At the DFT-r2SCAN level, Cs<sub>4</sub>Pd<sub>2</sub>Te<sub>3</sub>Se (C2/m) (Cm configuration, 0% heteroatomic pairs) shows a hole mass (harmonic mean over directions) of 2.066 m_e and an energy relative to the Pm order of 2.238 meV/atom. According to DFT (LDA), CH<sub>3</sub>Cl (P2<sub>1</sub>/c) (remark: doubtful: the cells may differ in a second way, such as a distortion that only some of them made, so their differences needn't come from the stated change) has a hole mass (harmonic mean over directions) of 1.661 m_e.